Calculated properties

Calculations on the Σ5 (210)[001] symmetric tilt grain boundary in rock-salt TiC with r2SCAN (remark: not checked against measurements) yield a work of separation, W_sep of 3.38 J m⁻².
Calculations on the (-102) twin boundary in monoclinic ZrO2 with r2SCAN (remark: not checked against measurements; the cut leaves faces that lie above the crystal's plain ones) yield a work of separation, W_sep of 2.59 J m⁻².
With PBEsol, we obtain for the MnP-type NiSi(010) / 7 C atoms per nm² / MnP-type NiSi(010) junction (listed from the bottom up, close-packed rows parallel) (remark: the same calculation in r2SCAN missed its lab check; an idealized interface; a lower structure may exist) a W_sep (weakest cleavage plane) of 2.68 J m⁻².
Calculations on the metal-to-metal interface of bcc W(001) with an interfacial Cl dose of 8.3 × 10¹⁴ at/cm² (bottom layer named first, in-plane close-packed directions parallel) with r2SCAN (remark: this method missed its lab check; an idealized interface; the parted faces rebuild; it has moments that may be an artifact) yield a W_sep (weakest cleavage plane) of 1.44 J m⁻².
With PBEsol, we obtain for the Σ7 (321)[-111] symmetric tilt grain boundary in fcc Cu (remark: not checked against measurements) a work of separation, W_sep of 2.94 J m⁻².
Calculations on the Σ7 (321)[-111] symmetric tilt grain boundary in fcc Al with r2SCAN (remark: not checked against measurements) yield a work of separation, W_sep of 1.57 J m⁻².
With RPBE, we obtain for the bcc Ta Σ13(320)[001] symmetric tilt GB (remark: not checked against measurements) a work of separation, W_sep of 3.52 J m⁻².
With r2SCAN, we obtain for the Σ77 (645)[11-2] symmetric tilt grain boundary in fcc Rh (remark: not checked against measurements) a work of separation, W_sep of 3.67 J m⁻².